formula & functional & remark & dissociation energy at 0 K [eV] \\
\hline
dissociation of gaseous AlBr2⁺ into AlBr and Br⁺ & ωB97M-V//ωB97X-D3(BJ) & not checked against measurements & 6.35 \\